First-principles data

F3 H1 Mg1 Rb2, film, in (100) orientation,, approximately 10 Å in thickness, {100}-oriented in the parent tetragonal frame, cesium in place of the outermost rubidium / PBEsol / valence band maximum below the vacuum level 4.18 eV
(100) tetragonal Ca1 Cr2 O8 Sr1 surface (I-4m2), 3.7 Å thick film / HSEsol / valence band maximum below the vacuum level 8.18 eV
I2 Mg2 Se1, freestanding sheet / PBEsol / valence band maximum below the vacuum level 6.11 eV
CuIn2AsS2 (I-4m2), (100) surface, 4.1 Å film / r2SCAN / valence band maximum below the vacuum level 5.15 eV
LiSrAs (Pnma), (010) surface, 11.2 Å film / r2SCAN / valence band maximum below the vacuum level 3.09 eV
Ba2CaS3 (Immm), (100) surface, 8.6 Å film / TASK / valence band maximum below the vacuum level 4.02 eV
Ge2Si10H3, sheet, with Br for the outermost H / HSE06 / valence band maximum below the vacuum level 5.71 eV
monoclinic Mo1 S1 Te3 W1 (P2<sub>1</sub>/m), freestanding sheet, N = 2 layers / LDA / valence band maximum below the vacuum level 4.41 eV
Ga4AlN2P3, (11-20) film, about 7 Å thick (on the ordered crystal's own axes) / PBEsol / valence band maximum below the vacuum level 5.44 eV
(010) monoclinic Al3 As1 In1 Sb3 surface (Cm), 4.3 Å thick film / r2SCAN / valence band maximum below the vacuum level 5.42 eV
(100) orthorhombic Cd2 Hg1 Te3 surface (Pmn2<sub>1</sub>), 9.2 Å thick film / HSE06 / valence band maximum below the vacuum level 5.63 eV
hexagonal S2 Sn1 Zn1 (P6<sub>3</sub>mc), freestanding sheet, 1 ML / LDA (remark: doubtful) / valence band maximum below the vacuum level 4.49 eV
Br6 Rb2 Zr1, film, in (111) orientation,, slab thickness of about 12 Å, indexed in the ordered cell, Rb atoms nearest the surface replaced with Tl / r2SCAN / valence band maximum below the vacuum level 7.08 eV
Ga3NPAs (Imm2), (010) surface, 5.5 Å film / r2SCAN / valence band maximum below the vacuum level 4.87 eV
(10-10) trigonal S5 Se1 Zn6 surface (P31m), 5.7 Å thick film / HSE06 / valence band maximum below the vacuum level 6.77 eV
BaLa2SnO6 (P21/c), (001) surface, 13.1 Å film / r2SCAN / valence band maximum below the vacuum level 3.88 eV
In4Se3S (P2/m), sheet, 1 layer / vdW-DF2 (remark: doubtful) / valence band maximum below the vacuum level 6.37 eV
Sb6STe8, sheet / HSE06 (remark: doubtful) / valence band maximum below the vacuum level 5.51 eV
barium aluminum sulfide, film, in (100) orientation,, thickness t ≈ 8 Å (ordered-cell indices) / r2SCAN / valence band maximum below the vacuum level 6.56 eV
(010) orthorhombic dicesium sulfide surface (Pnma), 13.2 Å thick film / r2SCAN / valence band maximum below the vacuum level 2.86 eV
(110) orthorhombic La2 Mg1 O4 surface (Cmce), 5.0 Å thick film / LAK / valence band maximum below the vacuum level 4.62 eV
trigonal mercury dibromide (P-3m1), freestanding sheet, N = 2 layers / mBEEF / valence band maximum below the vacuum level 7.53 eV
Sr2Ca2Bi2S (I4/mmm), (100) surface, 10.3 Å film / WC / valence band maximum below the vacuum level 2.81 eV
Cd1 Mg1 S2, film, in (010) orientation,, approximately 13 Å thick / MS1 / valence band maximum below the vacuum level 5.39 eV
(010) orthorhombic Cd1 O2 Zn1 surface (Cmc2<sub>1</sub>), 12.6 Å thick film / WC / valence band maximum below the vacuum level 5.15 eV
(11-20) rhombohedral Ca1 Ni2 Sb2 Zr1 surface (R3m), 4.3 Å thick film / LDA / valence band maximum below the vacuum level 3.74 eV
LuSbI6 (C2), sheet, 1 layer / LDA / valence band maximum below the vacuum level 6.44 eV
YBiO4 (C2/c), (010) surface, 16.6 Å film / r²SCAN+D3(BJ) / valence band maximum below the vacuum level 7.37 eV
(100) tetragonal Cd2 Se1 Te2 Zn1 surface (I-4m2), 8.8 Å thick film / rVV10 / valence band maximum below the vacuum level 5.35 eV
huanzalaite (magnesium wolframate), (001) face, 9.9 Å thick film / LDA / valence band maximum below the vacuum level 7.48 eV
trigonal Cl7 Nb3 Te1 (P-3m1), freestanding sheet, 1 ML / r²SCAN+rVV10 (remark: doubtful) / valence band maximum below the vacuum level 5.69 eV
(100) triclinic copper(II) tantalate surface (P-1), 10.9 Å thick film / r²SCAN+rVV10 (remark: not the ground state) / valence band maximum below the vacuum level 6.29 eV